Calculated properties

r²SCAN run on tetragonal GaInZnS₄ [I-4] finished: elastic tensor component C11 = 62.6 GPa, elastic tensor component C12 = 30.5 GPa, elastic tensor component C13 = 37.0 GPa, elastic tensor component C33 = 65.7 GPa, elastic tensor component C44 = 36.9 GPa, elastic tensor component C66 = 33.1 GPa
r²SCAN run on monoclinic FeTbGe₂ [P2₁/m] finished: elastic tensor component C44 = 45.1 GPa, elastic tensor component C55 = 46.0 GPa, elastic tensor component C66 = 35.0 GPa, elastic tensor component C15 = -11.1 GPa, elastic tensor component C25 = 7.9 GPa, elastic tensor component C35 = -18.7 GPa
r²SCAN run on tetragonal NbNdNaKO₅ [P4/nmm] finished: elastic tensor component C11 = 190 GPa, elastic tensor component C12 = 39.6 GPa, elastic tensor component C13 = 47.5 GPa, elastic tensor component C33 = 115 GPa, elastic tensor component C44 = 31.8 GPa, elastic tensor component C66 = 30.5 GPa
r²SCAN+rVV10 run on triclinic C₂H₈NNaO₆P₂ [P-1] finished: elastic tensor component C45 = 0.9 GPa, elastic tensor component C46 = 2.3 GPa, elastic tensor component C56 = -6.1 GPa
r²SCAN run on monoclinic RhScO₃ [P2₁/c] finished: elastic tensor component C46 = 4.8 GPa
r²SCAN run on Ba4Y2Cu7O15 [Cmmm] finished: elastic tensor component C44 = 25.5 GPa, elastic tensor component C55 = 89.1 GPa, elastic tensor component C66 = 52.9 GPa
r²SCAN run on orthorhombic CrY₃C₃ [Cmcm] finished: elastic tensor component C44 = 66.0 GPa, elastic tensor component C55 = 50.9 GPa, elastic tensor component C66 = 65.3 GPa
r²SCAN run on Y3Ni2 [Cmmm] finished: elastic tensor component C44 = 25.4 GPa, elastic tensor component C55 = 26.6 GPa, elastic tensor component C66 = 37.9 GPa
r²SCAN run on orthorhombic MoZr₃ [Imm2] finished: elastic tensor component C44 = 50.4 GPa, elastic tensor component C55 = 36.7 GPa, elastic tensor component C66 = 49.8 GPa
r²SCAN run on trigonal IrSnBiO₆ [P-31c] finished: elastic tensor component C11 = 254 GPa, elastic tensor component C12 = 138 GPa, elastic tensor component C13 = 98.7 GPa, elastic tensor component C33 = 136 GPa, elastic tensor component C44 = 70.4 GPa, elastic tensor component C15 = 18.6 GPa
r²SCAN run on KNaAl2O(AsO4)2 [Pnma] finished: elastic tensor component C11 = 166 GPa, elastic tensor component C12 = 58.9 GPa, elastic tensor component C13 = 30.8 GPa, elastic tensor component C22 = 207 GPa, elastic tensor component C23 = 27.3 GPa, elastic tensor component C33 = 87.0 GPa
r²SCAN run on hexagonal Zn₂RuSi [P6₃/mmc] finished: elastic tensor component C11 = 258 GPa, elastic tensor component C12 = 172 GPa, elastic tensor component C13 = 72.9 GPa, elastic tensor component C33 = 215 GPa, elastic tensor component C44 = 63.3 GPa
r²SCAN+U run on triclinic VP₂O₇ [P-1] finished: elastic tensor component C24 = 11.1 GPa, elastic tensor component C25 = 2.6 GPa, elastic tensor component C26 = 14.4 GPa, elastic tensor component C34 = -13.7 GPa, elastic tensor component C35 = 8.7 GPa, elastic tensor component C36 = 4.1 GPa
r²SCAN run on orthorhombic Au₄Mg₂Y₃ [Amm2] finished: elastic tensor component C11 = 105 GPa, elastic tensor component C12 = 73.8 GPa, elastic tensor component C13 = 80.1 GPa, elastic tensor component C22 = 124 GPa, elastic tensor component C23 = 59.8 GPa, elastic tensor component C33 = 113 GPa
r²SCAN run on SrY2O4 [Cmcm] finished: elastic tensor component C44 = 79.2 GPa, elastic tensor component C55 = 33.5 GPa, elastic tensor component C66 = 66.4 GPa
r²SCAN run on monoclinic Mo₃ThRb₂O₁₂ [C2/c] finished: elastic tensor component C46 = -2.0 GPa
r²SCAN run on tetragonal IrGe₂ [I4/mcm] finished: elastic tensor component C11 = 321 GPa, elastic tensor component C12 = 99.4 GPa, elastic tensor component C13 = 94.0 GPa, elastic tensor component C33 = 341 GPa, elastic tensor component C44 = 22.4 GPa, elastic tensor component C66 = 84.7 GPa
r²SCAN+rVV10 run on BaSn3S6 [P21/m] finished: elastic tensor component C44 = 34.9 GPa, elastic tensor component C55 = 16.5 GPa, elastic tensor component C66 = 25.9 GPa, elastic tensor component C15 = -4.9 GPa, elastic tensor component C25 = 4.5 GPa, elastic tensor component C35 = -4.1 GPa
r²SCAN+U+rVV10 run on triclinic CrAgF₆ [P-1] finished: elastic tensor component C45 = -1.8 GPa, elastic tensor component C46 = -8.9 GPa, elastic tensor component C56 = -15.5 GPa
r²SCAN run on hexagonal Ga₂Co₃Dy [P6/mmm] finished: elastic tensor component C11 = 217 GPa, elastic tensor component C12 = 104 GPa, elastic tensor component C13 = 84.3 GPa, elastic tensor component C33 = 226 GPa, elastic tensor component C44 = 58.3 GPa
r²SCAN run on monoclinic Ca₂SO₆H₂ [C2/c] finished: elastic tensor component C11 = 105 GPa, elastic tensor component C12 = 42.8 GPa, elastic tensor component C13 = 38.3 GPa, elastic tensor component C22 = 91.3 GPa, elastic tensor component C23 = 36.5 GPa, elastic tensor component C33 = 107 GPa
r²SCAN run on tetragonal Al₂Y₂La [P4/mbm] finished: elastic tensor component C11 = 97.9 GPa, elastic tensor component C12 = 39.0 GPa, elastic tensor component C13 = 34.8 GPa, elastic tensor component C33 = 73.5 GPa, elastic tensor component C44 = 42.5 GPa, elastic tensor component C66 = 37.5 GPa
r²SCAN run on monoclinic CoCr₂V₈ [C2/m] finished: elastic tensor component C46 = -42.4 GPa
r²SCAN run on rhombohedral Ni₂S₃ [R-3c] finished: elastic tensor component C11 = 186 GPa, elastic tensor component C12 = 75.3 GPa, elastic tensor component C13 = 79.9 GPa, elastic tensor component C33 = 151 GPa, elastic tensor component C44 = 53.5 GPa, elastic tensor component C14 = -4.3 GPa
r²SCAN run on hexagonal Ni₈ZrYB₂ [P6/mmm] finished: elastic tensor component C11 = 304 GPa, elastic tensor component C12 = 121 GPa, elastic tensor component C13 = 130 GPa, elastic tensor component C33 = 338 GPa, elastic tensor component C44 = 78.5 GPa
r²SCAN run on Ir2GeSb [Pmc21] finished: elastic tensor component C11 = 284 GPa, elastic tensor component C12 = 117 GPa, elastic tensor component C13 = 130 GPa, elastic tensor component C22 = 222 GPa, elastic tensor component C23 = 126 GPa, elastic tensor component C33 = 317 GPa
r²SCAN run on tetragonal Pd₃Ni [P4/mmm] finished: elastic tensor component C11 = 280 GPa, elastic tensor component C12 = 117 GPa, elastic tensor component C13 = 164 GPa, elastic tensor component C33 = 234 GPa, elastic tensor component C44 = 101 GPa, elastic tensor component C66 = 58.1 GPa
r²SCAN run on Sc2MgRuC [P4/mmm] finished: elastic tensor component C11 = 241 GPa, elastic tensor component C12 = 22.1 GPa, elastic tensor component C13 = 64.6 GPa, elastic tensor component C33 = 393 GPa, elastic tensor component C44 = 69.9 GPa, elastic tensor component C66 = 45.3 GPa
r²SCAN+rVV10 run on triclinic C₁₀H₉BrO₅ [P-1] finished: elastic tensor component C45 = 0.7 GPa, elastic tensor component C46 = -0.7 GPa, elastic tensor component C56 = -0.4 GPa
r²SCAN run on orthorhombic RhSmO₃ [Pnma] finished: elastic tensor component C11 = 335 GPa, elastic tensor component C12 = 150 GPa, elastic tensor component C13 = 197 GPa, elastic tensor component C22 = 336 GPa, elastic tensor component C23 = 130 GPa, elastic tensor component C33 = 251 GPa
r²SCAN run on Na2NpGeO6 [P42/m] finished: elastic tensor component C16 = 5.8 GPa
r²SCAN run on tetragonal In₅Mg₃ [I4/mmm] finished: elastic tensor component C11 = 62.5 GPa, elastic tensor component C12 = 37.7 GPa, elastic tensor component C13 = 33.3 GPa, elastic tensor component C33 = 80.8 GPa, elastic tensor component C44 = 14.2 GPa, elastic tensor component C66 = 18.2 GPa